Computed values

1. amorphous ternary oxide containing indium and gallium in a mole ratio of 1 to 5, O atom (bonded to 2 In and 1 Ga; 2.83 Å from the defect) at interstitial H (charge -1; as H on metal; nearest metals Ga at 1.6 Å, Ga at 1.9 Å, Ga at 2.6 Å, Ga at 2.9 Å and Ga at 3.0 Å): r2SCAN (remark: such values missed their lab check; a learned potential made the glass; usually not the lowest form at this charge) nuclear quadrupole coupling constant C_Q of ¹⁷O -4.87 MHz, asymmetry parameter η of the electric field gradient tensor 0.89
2. cubic aluminum antimonide, tungsten at the aluminum position, charge state +1, 2 unpaired electrons: PBEsol separation between the tungsten atom and each of its 4 nearest antimony atoms 2.64 Å, W–Sb stretching force constant for the 4 nearest Sb neighbors 8.5 eV/Å²
3. a single Ti adatom on Ag(111) under 1.5% of biaxial tension: r²SCAN+rVV10 (remark: not checked against measurements) lowest-barrier direction's hop activation energy 0.027 eV
4. amorphous InGaZnO_x (In/Ga/Zn molar ratio 4/1/1), Ga atom (bonded to 4 O; 3.44 Å from the defect) at an O vacancy holding one H (charge -1; as H on metal; the missing O was bonded to 4 In; nearest metals In at 1.8 Å, In at 2.1 Å, In at 2.5 Å, In at 2.5 Å and Ga at 3.4 Å): r2SCAN (remark: such values missed their lab check; a learned potential made the glass; it may ionize in a larger cell; metals trap two of the electrons, and in HSE06 such forms are almost never as stable as charge +1) ⁷¹Ga NMR quadrupolar coupling parameter C_Q 10.8 MHz, asymmetry parameter η of the electric field gradient tensor 0.52
5. alpha-quartz GeO2 (P3121), Hf on Ge's site next to N on O's site, in its lowest form at each charge: r2SCAN (remark: the supercell may bias an open shell's anisotropy; not checked against measurements) linear strain dependence of the formation energy under in-plane biaxial tension on (001), defect charge +1, Fermi level pinned at the valence band edge -39 meV/%, strain derivative of the defect formation energy for uniaxial stress along [100] (tensile strain positive), charge state +1, E$_{F}$ at the VBM, minimum over defect orientations -61 meV/%, maximum strain derivative of the defect formation energy over orientations, uniaxial tension along [100], charge state +1, Fermi level at the VBM 42 meV/%
6. a free-standing (010) film of 4 cation layers cut from polar orthorhombic (Pca21) HfO2, polar axis c, with 2 × (O replaced by 2 F) on each face per 26 Å² cell: r²SCAN on r²SCAN+rVV10 geometries (remark: not checked against measurements; the bare film is only metastable; it may have no barrier to the lower form; only metastable) formation energy of the F-substituted slab from the clean slab and HF with loss of H$_{2}$O, per O replaced by 2 F (negative if favourable) -2.586 eV
7. polar orthorhombic (Pca21) ZrO2 with Zn on 3.12% of the cation sites and compensating vacancies on 1.56% of the O sites, (111) film at 0% biaxial strain, one quasi-random Zr31ZnO63 cell, uniform polarization reversal with the polar and spacer layers swapping roles: r2SCAN (remark: not checked against measurements) polarisation switching barrier 37.5 meV per formula unit, total energy change on polarization reversal with the dopant configuration frozen 18.3 meV per formula unit, spontaneous polarisation along c, taken as half the switched charge 47.3 μC/cm2
8. aqueous YCl$_{2}$(H$_{2}$O)-OY(OH)$_{2}$(H$_{2}$O) + F⁻ reaction (Y–O cleavage, Y$_{2}$O$_{3}$ cluster model), extra explicit H2O: 3, etchant: 1 mol/L, path: alternative to lowest found, mechanism: metal binds incoming group first: ωB97M-V/C-PCM//B3LYP-D4 (remark: this method missed its lab check; the metal has fewer neighbors than in many solids, so may react far more easily than its film; the metal may hold too few waters; ωB97M-V's barriers on metals are below measured ones; forms with a further bridge, which can be much lower, were left out) overall free-energy barrier ΔG‡ (25 °C, largest climb from the reactants or any earlier minimum) 85.3 kJ mol⁻¹
9. HfZrO$_{4}$ (HZO) (#7), defect pair of an oxygen monovacancy and lanthanum at the zirconium position, +1 charge state, polar o-phase, Hf and Zr ordered on alternate (001) planes, O site with O–Zr = 2.04–2.16 Å (×2) and O–Hf = 2.13 Å (×1): r2SCAN (remark: such values missed their lab check) initial-state O 1s core-level binding energy shift relative to the pristine crystal for an atom 3.7 Å from the defect center 0.23 eV, initial-state ΔE$_{B}$(O 1s), defective minus perfect crystal, for a single atom 4.8 Å from the defect centre (lower signed value of 2 site types there) 0.34 eV, initial-state O 1s core-level binding energy shift relative to the pristine crystal for an atom 4.8 Å from the defect center (higher value of 2 inequivalent site types at that distance) 0.44 eV, initial-state O 1s core-level binding energy shift relative to the pristine crystal for an atom 4.9 Å from the defect center 0.44 eV
10. reconstructed OH-terminated amorphous SiO$_{2}$ after addition of HCl at 1.4 per nm², recoil ejection of H2O from the surface, H$_{2}$O launched outward along the normal with 1.096 eV, all its atoms at one velocity, no covalent anchoring, O sitting 2.30 Å lower than the highest atom, cell area 1.45 nm², 0 K, one run: r²SCAN molecular dynamics (remark: may be off, as the trajectory didn't conserve energy well; a learned potential made the glass) maximum displacement magnitude among slab atoms when the H$_{2}$O has just cleared the surface 1.03 Å
11. cubic GaAs (gallium arsenide) (#216), S_As at the As core of the vacancy-type Frank partial dislocation, partial with b = 1/3⟨111⟩ bounding a (111) stacking fault, ξ ∥ ⟨110⟩, lowest-energy core of those found, 1 defect per 16.0 Å of line length: r2SCAN (remark: this method missed its lab check in Si; the clean core has a lower form, which was corrected for; includes the potential of a charged line, which depends on the cell) defect–dislocation interaction energy, attraction counted as positive, Fermi energy 0.09 eV above the valence band edge 0.84 eV, defect–dislocation interaction energy, attraction counted as positive, Fermi energy 0.85 eV above the valence band edge 1.21 eV
12. tetragonal Os$_{2}$Al$_{3}$ intermetallic (#139), isolated [110] wire in vacuum, 1.18 nm in diameter,, 35 atoms per unit cell, composition Al$_{21}$Os$_{14}$, T = 300 K, transport along the wire axis: RPBE on rescaled r²SCAN geometries (remark: not checked against measurements; partly reconstructed from the ideal cut; its moments gain little, and may vanish with more k-points) Sharvin conductance at a Fermi-level offset of -0.2 eV 5.97 G₀, Sharvin conductance at a Fermi-level offset of -0.1 eV 5.19 G₀, Sharvin conductance at a Fermi-level offset of +0.1 eV 5.21 G₀, Sharvin conductance at a Fermi-level offset of +0.2 eV 6.02 G₀
13. solid Al3(C6H18PSi2)3H6 (C6H18PSi2 has SMILES C[Si](C)(C)[P-][Si](C)(C)C), molecular crystal, space group P63: rev-vdW-DF2 average Al–P bond length 2.427 Å, smallest intermolecular C–H separation 2.77 Å, minimum intermolecular H–H distance 2.33 Å, minimum intermolecular C–C distance 3.59 Å
14. Bi-doped Σ11 (332)[1-10] symmetric tilt grain boundary in fcc Cu, 1.20 nm² per solute atom: r2SCAN (remark: only its sign was checked against measurements) Rice-Wang change in cleavage work per impurity atom (negative when embrittling), impurity at its minimum-energy site on either cleaved surface -2.06 eV, W$_{sep}$(segregated) − W$_{sep}$(clean), solute at the lowest-energy site on either fracture surface -0.28 J m⁻²
15. SnF$_{4}$ (001) surface, reaction Sn* + 4 F* + 4 H2O(g) → Sn vacancy + Sn(OH)4(g) + 4 HF(g) at a top Sn atom (originally bonded to 6 F), 1.65 nm² surface cell: ωB97M-V//r²SCAN+rVV10 (remark: r2SCAN+rVV10 missed its lab check on which materials etch) ΔE$_{rxn}$ per atom removed (overall reaction) 5.34 eV
16. antipolar o-ZrO$_{2}$ (Pbca) with 6.25% Mg cation substitution compensated by 3.12% vacancies on the O sublattice, epitaxially strained to the (111) plane of the polar phase at +2% biaxial strain, in its own lowest-energy orientation, single Zr$_{30}$Mg$_{2}$O$_{62}$ SQS: PBEsol (remark: not checked against measurements) min(a$_{pc}$, b$_{pc}$, c$_{pc}$) 5.079 Å, median of the three pseudocubic lattice parameters 5.158 Å, maximum pseudocubic lattice parameter 5.248 Å